Within r²SCAN, MgCu6Al in Amm2 is found to have a near-Fermi-level density of states (DOS, window half-width ≈ 0.4 eV) of 0.282 states/eV per atom.

Within r²SCAN, V5RuGa2 in P-4m2 is found to have a near-Fermi-level density of states (DOS, window half-width ≈ 0.4 eV) of 0.962 states/eV per atom.

Within r²SCAN, Sn3Si4C3 in Cm is found to have a near-Fermi-level density of states (DOS, window half-width ≈ 0.4 eV) of 0.181 states/eV per atom.

A Zn-for-Co substitution (site 1 of 6) in Co6Ni7Cu in P3m1 (16.7% Zn substitution) was studied in OFR2, where its near-Fermi-level density of states (DOS, window half-width ≈ 0.4 eV) equals 1.007 states/eV per atom, its electron spin polarization in an energy window around E_F equals -57.28 %, its total spin moment per cell equals 12.18 μB and its maximum spin magnetic moment on a single atom equals 1.791 μB.

A neutral Au-on-Pd antisite in ScPdAuZn in F-43m (32-atom cell) was studied in GGA-PBEsol, where its near-Fermi-level density of states (DOS, window half-width ≈ 0.4 eV) equals 0.471 states/eV per atom.

Within HSEsol, a Ti-for-vanadium substitution in Zr2V3Cr in R-3m (1/12 substitution) is found to have a near-Fermi-level density of states (DOS, window half-width ≈ 0.4 eV) of 0.762 states/eV per atom.

A Mo-for-Ta substitution (site 3 of 3) in Ta3WO6 in R3 (1/12 substitution) was studied in GGA-PBEsol, where its near-Fermi-level density of states (DOS, window half-width ≈ 0.4 eV) equals 0.417 states/eV per atom.

Within r²SCAN, a Nb-for-Ta substitution in TaAu4 in I4/mmm (1/5 substitution) is found to have a near-Fermi-level density of states (DOS, window half-width ≈ 0.4 eV) of 0.434 states/eV per atom.

A F-for-N substitution (site 2 of 2) in Hf4ZnN3 in P63/mmc (1/18 substitution) was studied in GGA-PBEsol, where its near-Fermi-level density of states (DOS, window half-width ≈ 0.4 eV) equals 0.349 states/eV per atom.

NbPtGe in Pnma was studied in r²SCAN, where its near-Fermi-level density of states (DOS, window half-width ≈ 0.4 eV) equals 0.554 states/eV per atom, its G_VRH equals 59.55 GPa, its VRH-averaged elastic modulus E equals 162.8 GPa, its Poisson's ratio ν_H in the Hill approximation equals 0.367, its isotropic aggregate V_P equals 4.775 km/s and its shear sound speed (polycrystalline) equals 2.187 km/s.

Pb substituting for Ba in BaCaCuO3 in P-1 (1 in 6) was studied in HISS, where its near-Fermi-level density of states (DOS, window half-width ≈ 0.4 eV) equals 0.089 states/eV per atom.

Within GGA-PBEsol, a neutral Mo vacancy in VNbMo2O10 in P4mm (supercell of 28 atoms) is found to have a near-Fermi-level density of states (DOS, window half-width ≈ 0.4 eV) of 0.236 states/eV per atom, an electron spin polarization in an energy window around E_F of -50.82 %, a total spin moment per cell of 2 μB and a maximum spin magnetic moment on a single atom of 0.260 μB.

Within GGA-PBEsol, CuCoCl3I in P1 is found to have a near-Fermi-level density of states (DOS, window half-width ≈ 0.4 eV) of 0.725 states/eV per atom, an electron spin polarization in an energy window around E_F of -36.51 %, a G_VRH of 5.29 GPa, a VRH-averaged elastic modulus E of 12.71 GPa, a maximum spin magnetic moment on a single atom of 2.456 μB and a Poisson's ratio ν_H in the Hill approximation of 0.200.

A neutral Ni vacancy in SrNi2Si2N in I4/mmm (30-atom cell) was studied in r²SCAN, where its near-Fermi-level density of states (DOS, window half-width ≈ 0.4 eV) equals 0.321 states/eV per atom.

A F-for-C substitution in tetragonal YC2 in I4/mmm (1/16 substitution) was studied in r²SCAN+SOC, where its near-Fermi-level density of states (DOS, window half-width ≈ 0.4 eV) equals 0.234 states/eV per atom.

O substituting for N (site 3 of 3) in Ti4VC2N3 in R3m (1 in 12) was studied in r²SCAN, where its near-Fermi-level density of states (DOS, window half-width ≈ 0.4 eV) equals 0.373 states/eV per atom.